Computed values

* bare W(110), surface W atom (bonded to 10 W, and to N of the adsorbate; 0.1 Å above the adsorbate-free surface's top heavy atom; one of 2 alike) beside intact adsorbed NH2, coverage 0.88 per nm²: r2SCAN+rVV10 (remark: at best metastable, as a reacted form is lower) shortest W–W bond length 2.72 angstrom, d_max(W–W) 3.20 angstrom, interatomic distance of the W-N bond (substrate to adsorbate) 2.17 angstrom